Computed values

MnIr5 (Cmmm) | HSE06 | density of states within about 0.2 eV of the Fermi energy: 0.565 states/eV per atom | spin polarisation near the Fermi level: 31.36 % | largest local spin magnetic moment μ_spin: 3.861 Bohr magnetons
Fe2Ge, (110) film, about 11 Å thick, with Co for the outermost Fe | BEEF-vdW | magnetic moment per atom: 1.3 μB/atom
HfNbCN (P3m1), neutral Hf vacancy defect (next to 6 N), simulation box of 32 atoms | WC | density of states within about 0.4 eV of the Fermi energy: 0.323 states/eV per atom
YbPdCu4 (F-43m), Y substitutional on Yb, substitution level 1/4 | PBEsol | ΔE_sub: -0.5 eV
HfTi2GeO8 (Pmm2), Si substitutional on Ge, substitution level 1/4 | HSE06 (remark: doubtful: it includes the strain energy of another functional's geometry) | ΔE_sub: -2.7 eV
Ca2Cu (Pnma) | BEEF-vdW (remark: doubtful: it includes the strain energy of another functional's geometry) | E_f: -0.1 eV per atom
TiTa (P4/nmm), (001) surface plane, 12.9 Å thick film | LDA (remark: doubtful: it includes the strain energy of another functional's geometry) | surface energy γ: 1.8 J m⁻²
Rh2AgGa2 (P4/mbm), neutral Ga vacancy, 30-atom cell, from the pure elements | r²SCAN+SOC (remark: doubtful: it includes the strain energy of another functional's geometry) | E_f: 2.6 eV
D019 MoCo3 | r²SCAN | density of states within about 0.4 eV of the Fermi energy: 0.714 states/eV per atom | spin polarisation near the Fermi level: 0.78 % | largest local spin magnetic moment μ_spin: 0.809 Bohr magnetons
ScZr8 (I4/mmm) | HSE06 (remark: doubtful: it includes the strain energy of another functional's geometry) | E_f: 0.1 eV per atom
Ni5AuSn2 (Ama2) | PBEsol | density of states within about 0.4 eV of the Fermi energy: 0.682 states/eV per atom
FeGe2 (P42/mnm), neutral C interstitial, simulation box of 24 atoms | EV93 (remark: doubtful: the moment doesn't fit the electron count, so bands are partly filled on this k-mesh) | total magnetic moment per cell: 1.252 Bohr magnetons | largest local spin magnetic moment μ_spin: 0.472 Bohr magnetons
Fe2GeO5 (Cmcm) | HSE06 | calculated electronic band gap: 2.5 eV
Ir3B2 (Fdd2), neutral Ir vacancy defect (site 2 of 2), simulation box of 30 atoms | TASK | density of states within about 0.4 eV of the Fermi energy: 0.486 states/eV per atom
SrAg2S2 (I4/mmm) | LDA | calculated electronic band gap: 0.4 eV
MgCN2 (Pnma), O substitutional on N (site 2 of 2), substitution level 1/16 | PBEsol | ΔE_sub: -0.3 eV
Mg2YCu2Ge2 (R-3m), As substitutional on Ge, substitution level 1/14 | r²SCAN+rVV10+SOC (remark: doubtful: it includes the strain energy of another functional's geometry) | ΔE_sub: -0.1 eV
YBiO2I2 (P4mm), nanosheet, 1 ML | HSEsol (remark: doubtful) | electron affinity χ: 4.2 eV
Mg14ZrNi (P-6m2), neutral Mg vacancy defect (next to 12 Mg), 32-atom cell, μ_i = μ_i(pure element) | PET-MAD-S 1.6 (machine-learned potential) | E_f: 0.8 eV
Al2SiS (I-42d) | HSE12 | calculated electronic band gap: 2.0 eV
Fe5Co6Si (Immm), (001) surface plane, 17.7 Å thick film | PBEsol | density of states within about 0.2 eV of the Fermi energy: 0.762 states/eV per atom | spin polarisation near the Fermi level: -46.71 % | largest local spin magnetic moment μ_spin: 2.933 Bohr magnetons
Hf2Rh2Au (P4/mbm) | optB86b-vdW (remark: doubtful: it includes the strain energy of another functional's geometry) | E_f: -0.7 eV per atom
CaGa4O7 (C2/c), Nb substitutional on Ca, substitution level 1/4 | PBEsol (remark: doubtful: the moment doesn't fit the electron count, so bands are partly filled on this k-mesh) | total magnetic moment per cell: 1.978 Bohr magnetons | largest local spin magnetic moment μ_spin: 1.075 Bohr magnetons
LaCuCoP2 (I-4m2), (100) surface plane, 5.9 Å thick film | r²SCAN (remark: doubtful) | work function: 3.8 eV